DFT results

| crystal | symmetry | case | functional | remark | maximum zone-center phonon frequency (no LO-TO splitting) [cm^-1] |
|---|---|---|---|---|---|
| PdSi (palladium silicide) | P2$_1$3, cubic | keeping the CoSi lattice | GGA-PBEsol | without LO-TO splitting | 517 |